## Y8SiSe3S4 (R-3m, #166), neutral S vacancy (site 1 of 2), 32-atom cell
r²SCAN results
mean radial shift ⟨Δr⟩ of the defect's first neighbours (negative if inward): -0.001 Å
maximum host-atom displacement Δr_max: 0.026 Å

## PtIr5Sc6 (Cmmm, #65)
DFT-LDA results
remark: doubtful: it includes the strain energy of another functional's geometry
ΔEf: -1.08 eV per atom

## B5P3AsSb (R3m, #160), S atom occupying a P lattice site (site 3 of 3), 1 in 12
PET-OMat-S (machine-learned potential) results
ΔE_sub: 1.56 eV

## Ru2Ir2CuAl3 (R-3m)
GGA-PBEsol results
atomic volume: 13.1 Å³/atom

## AgRhBa2N (P4/mmm, #123), O atom occupying a N lattice site, 1 in 6
HSE results
ΔE_sub: -2.53 eV

## SnPbK2As2(11-20) (P3m1, #156), 10.5 Å film
BLYP results
calculated band gap: 0.39 eV

## antiperovskite Co3MgC
r²SCAN results
remark: doubtful: the cells may be in different spin or electronic states, so their differences needn't come from the stated change
DOS near EF (about ±0.4 eV): 0.599 states/eV per atom
spin polarization near EF: 2.65 %
maximum local spin moment: 0.639 Bohr magnetons

## Li4NaNBr2 (R-3m, #166)
GGA-PBEsol results
ΔEf: -1.03 eV per atom

## Hf5Si4 (P-31m, #162)
rMS-RPBEl results
DOS near EF (about ±0.4 eV): 0.439 states/eV per atom

## Mn4TiHf (F-43m, #216), neutral Mn-on-Hf antisite defect, 24-atom cell
GGA-PBEsol results
spin polarization near EF: 6.86 %

## Sn4OF6 (P212121)
r²SCAN results
atomic volume: 19.5 Å³/atom

## Y2ScCu3 (P4/mmm), (110) surface, 9.5 Å film
MACE-MPA-0 (machine-learned potential) results
surface energy per unit area: 0.95 J/m2

## BeZnTeSe (Pmc21)
GGA-PBEsol results
average distance from Se to its 4 nearest neighbors: 2.369 Å

## Ba4As (I4/m, #87)
SOGGA11 results
DOS near EF (about ±0.4 eV): 1.005 states/eV per atom

## AgZr5(101) (P4/mmm, #123), 12.2 Å film
PET-OMat-S (machine-learned potential) results
surface energy per unit area: 1.63 J/m2

## Ti4TaNb3C8 (C2/m), neutral Ti vacancy (site 1 of 2), 48-atom cell, from the pure elements
MACE-MPA-0 (machine-learned potential) results
E_f: 6.45 eV